Computed values

Q: What does a tunnelling model on HSE06 with spin–orbit coupling give for the boron dopant replacing silicon at site 2 of atomic plane 3 (coordinated by 4 Si) at the interface between silicon and amorphous Ti0.50Si0.50, sample 10?
A: The log10(contact resistivity in ohm-cm²) is -9.05.